DFT results

| Formula | Space group | Method | Bulk modulus K [GPa] |
|---|---|---|---|
| YScCTe | P-3m1 | PBEsol | 100 |
| ScRhPdCd | F-43m | LDA | 173 |
| ScCdGaAl | Pmmm | SevenNet-l3i5 (machine-learned potential) | 73 |
| NaSrAlH6 | F-43m | PET-MAD-S 1.6 (machine-learned potential) | 30 |
| ZrNbW2C2 | Pm | PBEsol | 248 |
| Ti2IrCo5 | Amm2 | PBEsol | 249 |
| ordered SiSe0.5S1.5 | P-3m1 | PET-OMat-S+D3(BJ) (machine-learned potential) | 42 |
| Zn2Sc2Zr | I4/mmm | HSE06 | 75 |
| MnPb4 | Im-3m | PBEsol | 47 |
| ordered Nb0.5Ta0.5W2 | Cmmm | PET-OMAD-S (machine-learned potential) | 246 |
| InAl3N2P2 | P3m1 | PET-OMat-S (machine-learned potential) | 96 |
| TiPtO4 | I41md | SevenNet-l3i5 (machine-learned potential) | 224 |
| VAgAl2 | P4/mmm | PBEsol | 130 |
| CaPdZn | Imma | PBEsol | 81 |
| AgLaF4 | P4/mmm | LDA | 89 |
| SrV2PdS8 | P-3 | PET-MAD-S 1.6 (machine-learned potential) | 42 |
| Hf4GaPb | I422 | HSE06 | 121 |
| KInS | P21/m | PET-OMat-S+D3(BJ) (machine-learned potential) | 16 |
| Hg4SSe2Te | R3m | PET-OMat-S (machine-learned potential) | 40 |
| TaMoInC | P-6m2 | HSE06 | 181 |
| BeZnTe2 | Pmc21 | PBEsol | 55 |
| Ba2ZnO2Cl2 | C2/m | PBEsol | 41 |
| Mo2Ru4IrAl | R-3m | MACE-MPA-0 (machine-learned potential) | 318 |
| Pb2AlTaO6 | Fm-3m | PBEsol | 188 |